Calculated properties

With DFT (LDA), we obtain for C$_{52}$H$_{46}$S$_{4}$ in P$\bar{1}$, no. 2 (remark: doubtful) a harmonic average of the effective mass of holes over crystal directions of 5.517 m_e.